When tetragonal VNi15Sn4 (space group P4/mmm) is calculated with DFT (r2SCAN), the net moment is 0.00 μB/atom.
We ran DFT (r2SCAN) on hexagonal TaNb2B6 (space group P6/mmm) and found that its net moment is 0.00 μB/atom.
We ran DFT (r2SCAN) on rhombohedral LiAsO3 (space group R3c) and found that its net moment is 0.00 μB/atom.
We ran DFT (r2SCAN) on rhombohedral ScAl(BO3)2 (space group R-3) and found that its net moment is 0.00 μB/atom.
We ran rev-vdW-DF2 on monoclinic S2N2 (space group P2_1/c) and found that its net moment is 0.00 μB/atom.
When orthorhombic BaSr2MgO4 (space group Cmmm) is calculated with DFT (r2SCAN), the net moment is 0.00 μB/atom.
When Ta3Ni4 (space group I4/mmm) is calculated with DFT (r2SCAN), the net moment is 0.00 μB/atom.
We ran r2SCAN+rVV10 on Ga2GeBi2 (space group C2/m) and found that its net moment is 0.00 μB/atom.
We ran DFT (r2SCAN) on tetragonal WGe2 (space group I4/mmm) and found that its net moment is 0.00 μB/atom.
When orthorhombic Pu3Cu2Si3 (space group Cmcm) is calculated with DFT (r2SCAN), the net moment is 2.04 μB/atom.
When rhombohedral HgCd4Te5 (space group R3m) is calculated with HSE06+D3, the net moment is 0.00 μB/atom.
We ran DFT (r2SCAN) on hexagonal Zr2Fe3Ga (space group P6_3/mmc) and found that its net moment is 0.00 μB/atom.
When tetragonal Mg3Ag7Hg2 (space group P4/mmm) is calculated with DFT (r2SCAN), the net moment is 0.00 μB/atom.
When triclinic CaB4O6F2 (space group P-1) is calculated with r2SCAN+rVV10, the net moment is 0.00 μB/atom.
When orthorhombic CsNa2F3 (space group Immm) is calculated with DFT (r2SCAN), the net moment is 0.00 μB/atom.
We ran DFT (r2SCAN) on orthorhombic Ir2Si (space group Pnma) and found that its net moment is 0.00 μB/atom.
When monoclinic V8MoTc2 (space group C2/m) is calculated with DFT (r2SCAN), the net moment is 0.00 μB/atom.
When monoclinic LiCoCrO4 (space group C2/c) is calculated with r2SCAN+U, the net moment is 0.29 μB/atom.
When tetragonal Cr5GeB2 (space group I4/mcm) is calculated with DFT (PBEsol), the net moment is 0.00 μB/atom.
We ran DFT (r2SCAN) on monoclinic Ti8C4O3 (space group C2/m) and found that its net moment is 0.00 μB/atom.
We ran DFT (r2SCAN) on orthorhombic La3Ni4Ge4 (space group Immm) and found that its net moment is 0.00 μB/atom.
We ran DFT (r2SCAN) on rhombohedral La2Rh7 (space group R-3m) and found that its net moment is 0.00 μB/atom.
When orthorhombic MgAlBO4 (space group Pnma) is calculated with r2SCAN+rVV10, the net moment is 0.00 μB/atom.
We ran r2SCAN+rVV10 on rhombohedral SrPaCl6 (space group R-3) (remark: the magnetic order is undecided) and found that its net moment is 0.12 μB/atom.
We ran DFT (r2SCAN) on orthorhombic In2AlP3 (space group Imm2) and found that its net moment is 0.00 μB/atom.
We ran r2SCAN+rVV10 on tetragonal NaLi3(NH2)4 (space group I-4) and found that its net moment is 0.00 μB/atom.
When ScFe6Ge4 (space group R-3m) is calculated with DFT (r2SCAN), the net moment is 0.00 μB/atom.
When orthorhombic Ti3NiO (space group Cmcm) is calculated with DFT (r2SCAN), the net moment is 0.00 μB/atom.
When AgAlS2 (space group P3m1) is calculated with DFT (r2SCAN), the net moment is 0.00 μB/atom.
We ran DFT (r2SCAN) on hexagonal ScS (space group P6_3/mmc) and found that its net moment is 0.00 μB/atom.
We ran DFT (r2SCAN) on orthorhombic W2Cr (space group Cmcm) and found that its net moment is 0.00 μB/atom.
When spinel Mg2GeO4 is calculated with r2SCANh, the net moment is 0.00 μB/atom.